Q: What does DFT (r2SCAN) give for BaNiRhAs2 in I-4m2, tetragonal?
A: The colour CIELAB (L*) is 65, the colour CIELAB (a*) is 2, the colour CIELAB (b*) is -1 and the colour CIELAB (C*) is 3.